HF2⁻-induced splitting of Si(OH)2F-OSi(OH)3 (SiO2 model cluster) at its Si–O bond under aqueous conditions, no further explicit waters, etchant at 1 mol/L, associative path; DLPNO-CCSD(T)/CBS//B3LYP-D4 plus ωB97M-V/SMD solvation (remark: this method missed its lab check; the change with temperature is unreliable; with so few waters the barrier may be far off); decadic logarithm of the Eyring–Polanyi rate per bond in s⁻¹ at 80 °C with etchant at 1 mol dm⁻³: 7.1
the aqueous cleavage of the Si-Si bond of SiH2F-SiH3 (a cluster model of silicon) by F⁻, 3 further explicit waters, etchant at 1 mol/L, associative path; LC-ωPBE-D3(BJ)/SMD//B3LYP-D4 (remark: this method missed its lab check; the change with temperature is unreliable; rough, as its top isn't a saddle); decadic logarithm of the Eyring–Polanyi rate per bond in s⁻¹ at 80 °C with etchant at 1 mol dm⁻³: -0.8
aqueous cleavage of the Si-O bond of Si(CH2CH2CF3)(CH3)2-OSiH3 (a cluster model of a silylated oxide or low-k film) by H3PO4, 3 further explicit waters, etchant at 1 mol/L, direct path with no adduct; PBE0-D3(BJ)/SMD//B3LYP-D4 (remark: this method missed its lab check; the change with temperature is unreliable); decadic logarithm of the Eyring–Polanyi rate per bond in s⁻¹ at 80 °C with etchant at 1 mol dm⁻³: -4.5; decadic logarithm of the Eyring–Polanyi rate per bond in s⁻¹ at 160 °C with etchant at 1 mol dm⁻³: -3.3
HF2⁻-induced splitting of Zr(OH)3-OZr(OH)3 (ZrO2 model cluster) at its Zr–O bond under aqueous conditions, 4 further explicit waters, etchant at 1 mol/L, a path on which the metal first binds the new group; ωB97M-V/C-PCM//B3LYP-D4 (remark: this method missed its lab check; the change with temperature is unreliable; the metal has fewer neighbors than in many solids, so may react far more easily than its film; the metal may hold too few waters; ωB97M-V's barriers on metals are below measured ones; forms with a further bridge, which can be much lower, were left out); decadic logarithm of the Eyring–Polanyi rate per bond in s⁻¹ at 80 °C with etchant at 1 mol dm⁻³: 6.0